First-principles data

At the r2SCAN+rVV10 level, the reaction Si-N + CH3OH → Si-OCH3 + H-N of one molecule with one Si-N bond in SiOCN (amorphous, 11 at% H, model formula Si₄₀O₄₀N₁₈C₁₀H₁₄) (at one 1.72 Å bond picked for a low transition state, with the attacked Si bonded to 1 O and 3 N, and the leaving N to 1 H and 2 Si at angles of 116° and 116° to the bond, in the product) (remark: the glass is a bond-switching model; the attacked bond doesn't fully break) shows a Si–N distance (attacked atom to leaving atom) of 1.93 Å, an interatomic distance from the attacked Si center to the O of the reacting molecule of 1.71 Å, a d(O_molecule–H_transferred) of 2.09 Å and a distance between the leaving-group nitrogen and the transferring hydrogen of 1.03 Å.